splitting of surface-bound AlH<sub>2</sub>(acac) into AlH<sub>2</sub>* and acac* at Ir(111), acac: acetylacetonate
functional: harmonic transition-state theory on r2SCAN+rVV10//rev-vdW-DF2
remark: the same calculation in rev-vdW-DF2 missed its lab check on barriers; a bond is so stretched that an adsorbate may be little more than its pieces; the path may rise further; the barrier may be far too high, as the path may not begin at the reactant's lowest pose; only an estimate, as no saddle converged
log10(k<sub>f</sub>/s⁻¹) at 200 °C: -29.3
log10(k<sub>f</sub>/s⁻¹) at 300 °C: -22.2
log10(k<sub>f</sub>/s⁻¹) at 400 °C: -17.2
log10 of the reverse rate constant in s⁻¹ at 300 °C, per site at unit coverages: -8.3

reaction Ta(N(CH3)2)2* → Ta(N(CH3)2)* + N(CH3)2* on N-terminated ε-TaN(10-11)
functional: harmonic transition-state theory on optB88-vdW//rev-vdW-DF2
remark: the same calculation in rev-vdW-DF2 missed its lab check on barriers
log10(k<sub>f</sub>/s⁻¹) at 200 °C: 4.9
log10(k<sub>f</sub>/s⁻¹) at 300 °C: 6.2
log10(k<sub>f</sub>/s⁻¹) at 400 °C: 7.2
log10 of the reverse rate constant in s⁻¹ at 300 °C, per site at unit coverages: 6.4

surface step HCOOH* + O* → HCOO* + OH* on an Mo(110) slab carrying 6.2 preadsorbed O atoms per nm², 1.12 nm² cell
functional: harmonic transition-state theory on rev-vdW-DF2
remark: this method missed its lab check on clean surfaces' barriers; the layer rearranges into a higher form than its reference, and a lower one may exist
200 °C forward rate constant per site at unit coverages, log10(k/s⁻¹): 12.4
300 °C forward rate constant per site at unit coverages, log10(k/s⁻¹): 12.5
400 °C forward rate constant per site at unit coverages, log10(k/s⁻¹): 12.6
log10 of the reverse rate constant in s⁻¹ at 300 °C, per site at unit coverages: 8.8

chlorine transfer from adsorbed SiCl<sub>3</sub>I to the Si-terminated HfSi(210) surface (b < c < a setting) to form adsorbed SiCl<sub>2</sub>I
functional: harmonic transition-state theory on RPBE//rev-vdW-DF2
remark: an adsorbate has partly split; it probably has a faster way to split; no saddle was found on the path
log10(k<sub>f</sub>/s⁻¹) at 200 °C: 13.0
log10(k<sub>f</sub>/s⁻¹) at 300 °C: 13.1
log10(k<sub>f</sub>/s⁻¹) at 400 °C: 13.1

bond scission in C<sub>2</sub>H<sub>2</sub>* yielding CHC* + H* on hexagonal MoSi<sub>2</sub>(10-11) terminated by Si atoms
functional: harmonic transition-state theory on RPBE//rev-vdW-DF2
log10(k<sub>f</sub>/s⁻¹) at 200 °C: -2.6
log10(k<sub>f</sub>/s⁻¹) at 300 °C: 0.2
log10(k<sub>f</sub>/s⁻¹) at 400 °C: 2.1
log10 of the reverse rate constant in s⁻¹ at 300 °C, per site at unit coverages: 2.0
log10 of the fraction of gas-phase collisions with the surface that lead to reaction at 300 °C: -0.2

CH<sub>3</sub>C(O)CHC(CH<sub>2</sub>)O + O → CH<sub>2</sub>C(O)CHC(CH<sub>2</sub>)O + OH reaction with all species adsorbed on Pt(111)
functional: harmonic transition-state theory on rev-vdW-DF2
remark: this method missed its lab check on barriers; the barrier may be too low, as DFT didn't follow the whole path
200 °C forward rate constant per site at unit coverages, log10(k/s⁻¹): 2.8
300 °C forward rate constant per site at unit coverages, log10(k/s⁻¹): 4.4
400 °C forward rate constant per site at unit coverages, log10(k/s⁻¹): 5.5
log10 of the reverse rate constant in s⁻¹ at 300 °C, per site at unit coverages: 4.7

reaction cyclo[CH(SiCl2)CHCHCHCH]* → (Cp)* + SiCl2* on Sc/Si-terminated ScSi(010) (axes c < a < b)
functional: harmonic transition-state theory on optB88-vdW//rev-vdW-DF2
remark: the same calculation in rev-vdW-DF2 missed its lab check on barriers; the program warned about an electronic state; the saddle is mainly another motion than the bond's breaking; further bonds break past the saddle
log10(k<sub>f</sub>/s⁻¹) at 200 °C: 8.4
log10(k<sub>f</sub>/s⁻¹) at 300 °C: 9.1
log10(k<sub>f</sub>/s⁻¹) at 400 °C: 9.6

conversion of adsorbed Ti(N(CH<sub>3</sub>)<sub>2</sub>)2Cl<sub>2</sub> and AlH<sub>3</sub> species into adsorbed Ti(N(CH<sub>3</sub>)<sub>2</sub>)2Cl and AlH<sub>3</sub>Cl species on γ-TiAl(110) with Al termination
functional: harmonic transition-state theory on rev-vdW-DF2
remark: this method missed its lab check on barriers; further bonds break past the saddle
200 °C forward rate constant per site at unit coverages, log10(k/s⁻¹): 2.7
300 °C forward rate constant per site at unit coverages, log10(k/s⁻¹): 4.5
400 °C forward rate constant per site at unit coverages, log10(k/s⁻¹): 5.7

loss of one H atom from adsorbed CHCCCH<sub>2</sub>CHC to the Rh(211) surface, leaving CHCCCHCHC* and H*
functional: harmonic transition-state theory on rev-vdW-DF2
remark: this method missed its lab check on barriers
log10(k<sub>f</sub>/s⁻¹) at 200 °C: 4.2
log10(k<sub>f</sub>/s⁻¹) at 300 °C: 5.8
log10(k<sub>f</sub>/s⁻¹) at 400 °C: 6.9
log10 of the reverse rate constant in s⁻¹ at 300 °C, per site at unit coverages: 3.4

elementary step Zn(C<sub>2</sub>H<sub>5</sub>)(hfac)* → hfac* + Zn(C<sub>2</sub>H<sub>5</sub>)* over Ru(0001), hfac: hexafluoroacetylacetonate
functional: harmonic transition-state theory on rev-vdW-DF2
remark: this method missed its lab check on barriers; the saddle has no imaginary mode on a rigid slab
log10(k<sub>f</sub>/s⁻¹) at 200 °C: 12.1
log10(k<sub>f</sub>/s⁻¹) at 300 °C: 12.3
log10(k<sub>f</sub>/s⁻¹) at 400 °C: 12.4
log10 of the reverse rate constant in s⁻¹ at 300 °C, per site at unit coverages: 10.9
log10 of the fraction of gas-phase collisions with the surface that lead to reaction at 300 °C: 0.0

SiCl<sub>3</sub>CH<sub>3</sub>* → CH<sub>3</sub>* + SiCl<sub>3</sub>* on Si-terminated RhSi(011) (MnP-type, b < a < c)
functional: harmonic transition-state theory on optB88-vdW//rev-vdW-DF2
remark: the same calculation in rev-vdW-DF2 missed its lab check on barriers; a structure isn't fully relaxed
log10(k<sub>f</sub>/s⁻¹) at 200 °C: -6.4
log10(k<sub>f</sub>/s⁻¹) at 300 °C: -3.0
log10(k<sub>f</sub>/s⁻¹) at 400 °C: -0.6
log10 of the reverse rate constant in s⁻¹ at 300 °C, per site at unit coverages: -10.5
log10 of the fraction of gas-phase collisions with the surface that lead to reaction at 300 °C: -14.3

CH<sub>3</sub>NH<sub>2</sub>* fragmentation step giving CH<sub>3</sub>* + NH<sub>2</sub>* on a HfN(100) slab with an Hf/N mixed termination
functional: harmonic transition-state theory on optB88-vdW//rev-vdW-DF2
remark: the same calculation in rev-vdW-DF2 missed its lab check on barriers; the program warned about an electronic state
log10(k<sub>f</sub>/s⁻¹) at 200 °C: -0.5
log10(k<sub>f</sub>/s⁻¹) at 300 °C: 1.9
log10(k<sub>f</sub>/s⁻¹) at 400 °C: 3.6
log10 of the reverse rate constant in s⁻¹ at 300 °C, per site at unit coverages: -10.0
log10 of the fraction of gas-phase collisions with the surface that lead to reaction at 300 °C: -3.9

reaction Al(iPr-amd)(C2H5)* → Al(iPr-amd)* + C2H5* on Al/Co-terminated CoAl(110), iPr-amd: N,N'-diisopropylacetamidinate
functional: harmonic transition-state theory on rev-vdW-DF2
remark: this method missed its lab check on barriers
log10(k<sub>f</sub>/s⁻¹) at 200 °C: 12.8
log10(k<sub>f</sub>/s⁻¹) at 300 °C: 12.9
log10(k<sub>f</sub>/s⁻¹) at 400 °C: 13.0
log10 of the reverse rate constant in s⁻¹ at 300 °C, per site at unit coverages: 7.6

SiF<sub>3</sub>* → SiF<sub>2</sub>* + F* on the Si-terminated TaSi<sub>2</sub>(10-12) surface
functional: harmonic transition-state theory on rev-vdW-DF2
remark: this method missed its lab check on barriers
log10(k<sub>f</sub>/s⁻¹) at 200 °C: 9.0
log10(k<sub>f</sub>/s⁻¹) at 300 °C: 9.8
log10(k<sub>f</sub>/s⁻¹) at 400 °C: 10.4

the reaction Rh(CH3CH(CH2)CH3)(PF3)2* → Rh(CH3C(CH2)CH3)(PF3)2* + H* on Al/Rh-terminated RhAl(110)
functional: harmonic transition-state theory on RPBE//rev-vdW-DF2
remark: further bonds break past the saddle
log10(k<sub>f</sub>/s⁻¹) at 200 °C: 8.8
log10(k<sub>f</sub>/s⁻¹) at 300 °C: 9.7
log10(k<sub>f</sub>/s⁻¹) at 400 °C: 10.3

decomposition of chemisorbed or physisorbed CH<sub>3</sub>CHCH to surface-bound CH<sub>3</sub>CCH and H on Co/Si-terminated CoSi<sub>2</sub>(110)
functional: harmonic transition-state theory on rev-vdW-DF2
remark: this method missed its lab check on barriers
log10(k<sub>f</sub>/s⁻¹) at 200 °C: 5.6
log10(k<sub>f</sub>/s⁻¹) at 300 °C: 6.8
log10(k<sub>f</sub>/s⁻¹) at 400 °C: 7.7
log10 of the reverse rate constant in s⁻¹ at 300 °C, per site at unit coverages: 7.4

scission of surface-bound CCO into surface-bound CO and a carbon adatom on Ni(111)
functional: harmonic transition-state theory on rev-vdW-DF2
remark: this method missed its lab check on barriers
log10(k<sub>f</sub>/s⁻¹) at 200 °C: 3.3
log10(k<sub>f</sub>/s⁻¹) at 300 °C: 4.9
log10(k<sub>f</sub>/s⁻¹) at 400 °C: 6.0
log10 of the reverse rate constant in s⁻¹ at 300 °C, per site at unit coverages: 2.6

TiI4* + AlH3* → AlH3I* + TiI3* step on the (110) surface of Al3Ti with Al termination
functional: harmonic transition-state theory on optB88-vdW//rev-vdW-DF2
remark: the same calculation in rev-vdW-DF2 missed its lab check on barriers; no saddle was found on the path
200 °C forward rate constant per site at unit coverages, log10(k/s⁻¹): 7.8
300 °C forward rate constant per site at unit coverages, log10(k/s⁻¹): 8.9
400 °C forward rate constant per site at unit coverages, log10(k/s⁻¹): 9.7
log10 of the reverse rate constant in s⁻¹ at 300 °C, per site at unit coverages: 7.9

*CH<sub>2</sub>C(CH)CH<sub>2</sub> → *CH<sub>2</sub>C(C)CH<sub>2</sub> + *H on theta-CuAl<sub>2</sub>(001) (Al-terminated)
functional: harmonic transition-state theory on optB88-vdW//rev-vdW-DF2
remark: the same calculation in rev-vdW-DF2 missed its lab check on barriers; the surface itself rearranges
log10(k<sub>f</sub>/s⁻¹) at 200 °C: -2.9
log10(k<sub>f</sub>/s⁻¹) at 300 °C: 0.0
log10(k<sub>f</sub>/s⁻¹) at 400 °C: 2.0
log10 of the reverse rate constant in s⁻¹ at 300 °C, per site at unit coverages: 2.2

the reaction AlCl2* → AlCl* + Cl* on Al-terminated RuAl(100)
functional: harmonic transition-state theory on rev-vdW-DF2
remark: this method missed its lab check on barriers
log10(k<sub>f</sub>/s⁻¹) at 200 °C: 9.3
log10(k<sub>f</sub>/s⁻¹) at 300 °C: 9.9
log10(k<sub>f</sub>/s⁻¹) at 400 °C: 10.3
log10 of the reverse rate constant in s⁻¹ at 300 °C, per site at unit coverages: 10.1

reaction SiN(CH3)2* + H* → HN(CH3)2* + Si* on Si/Ti-terminated C54-TiSi2(131) (axes a < b < c)
functional: harmonic transition-state theory on optB88-vdW//rev-vdW-DF2
remark: the same calculation in rev-vdW-DF2 missed its lab check on barriers
200 °C forward rate constant per site at unit coverages, log10(k/s⁻¹): 2.2
300 °C forward rate constant per site at unit coverages, log10(k/s⁻¹): 4.3
400 °C forward rate constant per site at unit coverages, log10(k/s⁻¹): 5.8
log10 of the reverse rate constant in s⁻¹ at 300 °C, per site at unit coverages: 3.1

the reaction CH3CH* → CH3* + CH* on Al-terminated Al3Ta(110)
functional: harmonic transition-state theory on rev-vdW-DF2
remark: this method missed its lab check on barriers
log10(k<sub>f</sub>/s⁻¹) at 200 °C: -1.6
log10(k<sub>f</sub>/s⁻¹) at 300 °C: 1.0
log10(k<sub>f</sub>/s⁻¹) at 400 °C: 2.8
log10 of the reverse rate constant in s⁻¹ at 300 °C, per site at unit coverages: 1.2

dissociation of adsorbed CHC into adsorbed C2 and an adsorbed H atom on Ni-terminated δ-Ni<sub>2</sub>Si(100) (axes b < a < c)
functional: harmonic transition-state theory on optB88-vdW//rev-vdW-DF2
remark: the same calculation in rev-vdW-DF2 missed its lab check on barriers
log10(k<sub>f</sub>/s⁻¹) at 200 °C: 3.0
log10(k<sub>f</sub>/s⁻¹) at 300 °C: 4.6
log10(k<sub>f</sub>/s⁻¹) at 400 °C: 5.8
log10 of the reverse rate constant in s⁻¹ at 300 °C, per site at unit coverages: 8.4

elementary step AlH(CH<sub>3</sub>)<sub>2</sub>* → AlH(CH<sub>3</sub>)* + CH<sub>3</sub>* over the Al/Sc termination of Al<sub>3</sub>Sc(111) after deposition of 16.4 Al atoms per nm², 1.16 nm² cell
functional: harmonic transition-state theory on optB88-vdW//rev-vdW-DF2
remark: the same calculation in rev-vdW-DF2 missed its lab check on clean surfaces' barriers; the surface itself rearranges; the layer rearranges into a lower form than its reference; an adsorbed state may be short-lived; counts from the reactant's rearranged layer
log10(k<sub>f</sub>/s⁻¹) at 200 °C: 6.3
log10(k<sub>f</sub>/s⁻¹) at 300 °C: 7.3
log10(k<sub>f</sub>/s⁻¹) at 400 °C: 8.0